Computed values

r²SCAN run on YPdCu (Cmcm, no. 63), (130) facet finished: work function = 3.44 eV
PBEsol run on Nb6RhAu (Pm-3, no. 200), (201) facet finished: work function = 4.17 eV
r²SCAN run on Hf3TaGa2 (Fmm2, no. 42), (100) facet finished: work function = 4.60 eV
r²SCAN run on Zr3Sn2 (P4/mbm), (301) surface finished: work function = 4.05 eV